DFT results

PBEsol run on Sb-doped rocksalt AlN with 8.33% of the cation sites substituted, no applied stress, one SQS realization with cell contents Al44Sb4N48 (remark: not checked against measurements) finished: lattice constant a = 4.155 Å
r2SCAN+rVV10 run on perovskite SrZrO3 with 1 Y for Zr and 1 Nb for Zr in 8 formula units, lowest arrangement found, stress-free, space group P-1, pseudocubic axes a ≤ b ≤ c (remark: not checked against measurements) finished: lattice constant a = 4.100 Å, lattice constant b = 4.108 Å, lattice constant c = 4.111 Å, volume per formula unit = 69.22 Å³, mean bond angle at the anions that join octahedra = 155.1 degrees, largest deviation of a cell angle from 90° = 0.5 degrees
PBEsol run on zinc-blende-type ZnS alloyed with Ca at a cation fraction of 16.7%, no applied stress, one SQS realization with cell contents Zn40Ca8S48 (remark: not checked against measurements) finished: lattice constant a = 5.488 Å
PBEsol run on rutile TiO2 codoped with 1 Nd_Ti and 1 Ta_Ti per 16 f.u., lowest-energy configuration found, relaxed to zero stress, space group Cm, parent rutile axes with a ≤ b (remark: not checked against measurements; the rutile cell is partly reconstructed; the rutile cell can't hold a distortion that may lower it) finished: lattice constant a = 4.634 Å, lattice constant b = 4.634 Å, lattice constant c = 3.006 Å, volume per formula unit = 32.28 Å³, largest deviation of a cell angle from 90° = 0.5 degrees
LDA run on B1-phase ZnO with Li occupying 16.7% and Ga occupying 16.7% of cation sites, no applied stress, one SQS realization with cell contents Zn32Li8Ga8O48 (remark: not checked against measurements) finished: lattice constant a = 4.174 Å
LDA run on zinc blende ZnO co-doped with 4.17% Na and 4.17% Al on the cation sites, no applied stress, one SQS realization with cell contents Zn44Na2Al2O48 (remark: not checked against measurements) finished: lattice constant a = 4.497 Å
PBEsol run on ZnO:Li,Sc (4.17 and 4.17 cat%, respectively), layered hexagonal structure with the layers fixed flat, no applied stress, one SQS realization with cell contents Zn44Li2Sc2O48 (remark: not checked against measurements) finished: lattice constant a = 3.416 Å, lattice constant c = 4.479 Å
PBEsol run on (Zn, Ta) co-doped SrHfO3 perovskite (1 Zn and 2 Ta on Hf sites per 8 f.u.), stress-free P-1 structure, most stable ordering found, pseudocubic frame with a ≤ b ≤ c (remark: not checked against measurements) finished: lattice constant a = 4.031 Å, lattice constant b = 4.045 Å, lattice constant c = 4.053 Å, volume per formula unit = 66.09 Å³, mean bond angle at the anions that join octahedra = 158.1 degrees, largest deviation of a cell angle from 90° = 0.3 degrees
r²SCAN run on layered hexagonal (held flat) AlN with C on 4.17% of the anion sites and O on 4.17% of the anion sites, variable-cell relaxation to zero stress, Al48C2N44O2 supercell (remark: not checked against measurements) finished: lattice constant a = 3.295 Å, lattice constant c = 4.163 Å
r²SCAN run on ZnO, layered hexagonal, buckling suppressed by constraint, Co dopant on 16.7% of cation sites, no applied stress, one SQS realization with cell contents Zn40Co8O48 (remark: not checked against measurements) finished: lattice constant a = 3.423 Å, lattice constant c = 4.452 Å
r²SCAN run on phosphorus-substituted AlN in the layered hexagonal structure held planar, with 4.17% of anion sites occupied by P, variable-cell relaxation to zero stress, Al48P2N46 supercell (remark: not checked against measurements) finished: lattice constant a = 3.315 Å, lattice constant c = 4.244 Å
r2SCAN+rVV10 run on B1-phase GaN with Mg occupying 4.17% and Ge occupying 4.17% of cation sites, no applied stress, one SQS realization with cell contents Ga44Mg2Ge2N48 (remark: not checked against measurements) finished: lattice constant a = 4.212 Å
PBEsol run on Si/C co-substituted zinc-blende Al0.67Sc0.33N with cation-site Si and anion-site C fractions of 8.33% and 8.33% respectively, no applied stress, one SQS realization with cell contents Al28Sc16Si4C4N44 (remark: not checked against measurements) finished: lattice constant a = 4.530 Å
r2SCAN+rVV10 run on periodic anatase TiO2/SnO2 (100) heterostructure, 2 and 1 cation planes in turn, stress-free, space group Imma, the ideal anatase cell's axes (remark: not checked against measurements) finished: lattice constant a = 3.813 Å, lattice constant b = 3.873 Å, lattice constant c = 9.828 Å, volume per formula unit = 36.29 Å³
PBEsol run on MgO:Be (rock salt, 4 Be_Mg in 16 f.u.), one SQS cell, (111) epitaxial film in-plane matched to VN, P1 symmetry, pseudocubic axes with a ≤ b ≤ c (remark: not checked against measurements; for one orientation of the dopants; the film keeps a shear from its dopants' order) finished: lattice constant a = 4.092 Å, lattice constant b = 4.109 Å, lattice constant c = 4.189 Å
r²SCAN run on B1-phase Al0.67Sc0.33N with Zn occupying 2.08% and Ti occupying 2.08% of cation sites, no applied stress, one SQS realization with cell contents Al30Sc16TiZnN48 (remark: not checked against measurements) finished: lattice constant a = 4.228 Å